Calculated properties

## Bi2Cu5B4O14 in #2
r²SCAN+U results
distance between the nearest boron and oxygen atoms: 1.36 angstrom
distance between the nearest copper and oxygen atoms: 1.89 angstrom
distance between the nearest bismuth and oxygen atoms: 2.15 angstrom

## TaNi2Pt in #63
r2SCAN results
distance between the nearest tantalum and nickel atoms: 2.54 angstrom
distance between the nearest nickel and platinum atoms: 2.58 angstrom

## Re3B in Cmcm
r2SCAN results
distance between the nearest rhenium and boron atoms: 2.21 angstrom

## KSiBO4 in P31c
r2SCAN results
distance between the nearest boron and oxygen atoms: 1.47 angstrom
distance between the nearest silicon and oxygen atoms: 1.61 angstrom
distance between the nearest potassium and oxygen atoms: 2.73 angstrom

## Ca7SnN6 in #72
r2SCAN results
distance between the nearest tin and nitrogen atoms: 2.08 angstrom
distance between the nearest calcium and nitrogen atoms: 2.31 angstrom

## C16H18ClN3O in #2
r²SCAN+rVV10 results
distance between the nearest hydrogen and nitrogen atoms: 1.02 angstrom
distance between the nearest carbon and hydrogen atoms: 1.08 angstrom
distance between the nearest carbon and oxygen atoms: 1.24 angstrom
distance between the nearest carbon and nitrogen atoms: 1.29 angstrom
closest C–C contact distance: 1.38 angstrom
distance between the nearest carbon and chlorine atoms: 1.75 angstrom

## ScMg2In5 in I4/mmm
r2SCAN results
closest In–In contact distance: 3.14 angstrom
distance between the nearest magnesium and indium atoms: 3.14 angstrom
distance between the nearest scandium and indium atoms: 3.14 angstrom

## LaAs2P in #6
r2SCAN results
distance between the nearest arsenic and phosphorus atoms: 2.29 angstrom
closest As–As contact distance: 2.56 angstrom
distance between the nearest lanthanum and phosphorus atoms: 2.98 angstrom